Q: What does r²SCAN+rVV10 give for a bilayer of MoSiGeN4 (N-Si-N-Mo-N-Ge-N from the bottom) on WSi2N4 with its upper layer shifted 5/6 of the cell's long diagonal from AbBcBbA AcCbCcA stacking (sites lettered from the bottom, anions in capitals, strained to a common lattice, AbBcBbA BaAcAaB is at 1/3) (remark: not checked against measurements)?
A: The relative stacking energy, referenced to AbBcBbA BaAcAaB is 65.23 meV per unit cell, the vertical separation between the closest atomic planes of neighboring layers is 3.294 Å and the potential step (top vacuum minus bottom vacuum) is -578.4 mV.